With HSE06, we obtain for Mg38GeO40 (Pm) a formation energy of -2.7 eV/atom.

With r2SCAN+U, we obtain for LiNiTi(PO4)2 (P21/m) a formation energy of -2.5 eV/atom.

Calculations on rhombohedral CoAl3O6 (R-3c, no. 167) with r2SCAN+U yield a volume of 9 Å³/atom.

With G0W0 from r2SCAN (with r2SCAN's spin-orbit coupling added), we obtain for trigonal AgPt2Se3 (P-3m1, no. 164) a computed least direct gap by G0W0 with spin-orbit coupling of 0.36 eV and a computed excess of the least direct gap over the band gap by G0W0 with spin-orbit coupling of 0.15 eV.